At the r2SCAN level, Ir3VTi2 [No. 47] shows a states at the Fermi level per eV per atom of its element (Ti 3d) of 1.18, a states at the Fermi level per eV per atom of its element (V 3d) of 0.98 and a states at the Fermi level per eV per atom of its element (Ir 5d) of 0.35.
At the r2SCAN level, ZrRh5In2 [I4/mmm] shows a states at the Fermi level per eV per atom of its element (Zr 4d) of 0.35, a states at the Fermi level per eV per atom of its element (Rh 4d) of 0.89, a states at the Fermi level per eV per atom of its element (In 5s) of 0.023 and a states at the Fermi level per eV per atom of its element (In 5p) of 0.16.